Simulation summary

Ca3AsCl3 (Pm-3m, cubic) was studied in HSE06, where its computed smallest valence-to-conduction band separation at the same k-point equals 2.73 eV. Within HSE06, Ag2Hg3I8 (P-42m, tetragonal) is found to have a computed smallest valence-to-conduction band separation at the same k-point of 2.29 eV. La2SnS5 (Pbam, orthorhombic) was studied in HSE06, where its computed smallest valence-to-conduction band separation at the same k-point equals 0.75 eV. Within HSE06, Na2ZnO2 (P21/c) is found to have a computed smallest valence-to-conduction band separation at the same k-point of 2.88 eV. CuAl2PN4 (I-4) was studied in r²SCANh, where its computed smallest valence-to-conduction band separation at the same k-point equals 3.88 eV, its theoretical density equals 4.30 g/cc and its signed distance to the hull of all other phases (positive above) equals 14 meV per atom. Within r²SCAN, LiCaInF6 (P-31c, trigonal) is found to have a computed smallest valence-to-conduction band separation at the same k-point of 6.57 eV. Within HSE06, double perovskite Ba2LuTaO6 is found to have a computed smallest valence-to-conduction band separation at the same k-point of 5.07 eV, a computed band gap including spin-orbit coupling of 4.99 eV, a theoretical density of 8.19 g/cc and a signed distance to the hull of all other phases (positive above) of -75 meV per atom. Cu2PtCl6 (C2/m, monoclinic) was studied in HSE06, where its computed smallest valence-to-conduction band separation at the same k-point equals 2.28 eV.